With rigid-ion Morse (force field), we obtain for rhombohedral AlMg3O6Sc (space group R3m) a lowest optical phonon at the zone centre (negative if imaginary) of 70.34 cm⁻¹.